| Formula | Space group | System | expt. | Theory | Remark | Magnetic moment [μB per atom] |
|---|---|---|---|---|---|---|
| trigonal NiRuF6 | No. 149 | -2% uniaxial strain along [1-100] | - | AM05 | - | 0.50 |
| stannite Ag2CoSnS4 | - | - | - | MS-PBEl | - | 0.38 |
| hexagonal MnPdP | No. 189 | spins parallel | - | HSE12s | - | 1.36 |
| orthorhombic CoAu2In | No. 47 | - | - | PBEsol | - | 0.00 |
| YCo | Cmcm | on the lattice of YAl | YCo (amorphous): saturation moment per atom = 0.3 μB (film, 4.2 K) | WC | - | 0.35 |
| cubic MnCoAl4O8 | No. 216 | - | - | LDA | not the ground state | 0.57 |
| CsMnBr3 | P63/mmc | +2% biaxial strain in the (0001) plane | - | vdW-DF-C09 | not the ground state | 1.00 |
| ErCoC | P42/mmc | -1.6% uniaxial strain along [100] | - | r2SCAN | doubtful: the cells may be in different spin or electronic states, so their differences needn't come from the stated change | 1.31 |
| cubic Ba2GdReO6 | No. 225 | - | - | PBE+U | - | 0.90 |
| C15 PuNi2 | - | - | - | PBEsol+SOC | doubtful: the run may have ended in a false, metastable or unconverged electronic or spin state | 0.00 |
| rhombohedral Co5PdNi2 | No. 160 | at 10 GPa | - | r2SCAN | - | 1.35 |
| tetragonal FeIr2Zn | No. 123 | - | - | SOGGA | not the ground state | 0.40 |